| crystal | case | functional | remark | change in electron barrier height at the top interface relative to the stoichiometric interface [eV] |
|---|---|---|---|---|
| short-circuited TiN(111)/Pca2_1-Hf₀.₅Zr₀.₅O₂(001)/TiN(111) heterostructure with each electrode terminated by its Ti plane | 8 cation planes thick, ordered alloy, rock-salt TiN strained to fit the film, abrupt single-domain model, polarization counted from cubic fluorite, with 1/2 O added for each outermost cation at its top interface, polarized toward the top interface | r2SCAN+rVV10 | not checked against measurements; electrons in the film probably pin an interface's barrier; the reference film became distorted at an interface | 0.09 |